At the GGA-PBE level, GaInAs2 [Cm] (ordering with Cm symmetry, 39% of pairs unlike) (remark: doubtful: it includes the strain energy of another functional's geometry) shows a ΔE relative to the Cm ordered structure (56% unlike pairs) of 2.359 meV per atom.
At the LDA (VWN) level, ZnMgO2 [Cm] (ordering with Cm symmetry, 44% of pairs unlike) (remark: doubtful: it includes the strain energy of another functional's geometry) shows a ΔE relative to the Cm ordered structure (56% unlike pairs) of 1.230 meV per atom.